{"formula": "tetragonal AgCdCuSiTe4", "sg": "I-4", "xc": "r2SCAN+rVV10", "bulk modulus K [GPa]": 52}
{"formula": "monoclinic CsSe3Te", "sg": "P21/c", "xc": "DFT-r2SCAN", "net magnetic moment μ [μB/atom]": 0.00}